Formula & Symmetry & Case & Theory & Result \\
\hline
AlH₃ & R3̄c & +2% strain along [0001], no Poisson relaxation & PBE & energy relative to the unstrained cell 1.007 meV/atom; uniaxial stress, positive in tension 2.224 GPa \\
In2GaAlO6 & P-6m2 & -1% biaxial strain in the (0001) plane & PBEsol & energy relative to the unstrained cell 2.167 meV/atom; mean in-plane stress, positive in tension -3.142 GPa \\
ZrTa2TiSi4 & Pmm2 & +1.5% uniaxial strain along [010], other dimensions held & MACE-MPA-0 (machine-learned potential) & energy relative to the unstrained cell 2.938 meV/atom; uniaxial stress, positive in tension 3.877 GPa \\
Cu3AgBr4 & P-43m & +2% biaxial strain in the (001) plane & GFN1-xTB (tight binding) & energy relative to the unstrained cell 1.964 meV/atom; mean in-plane stress, positive in tension 0.607 GPa \\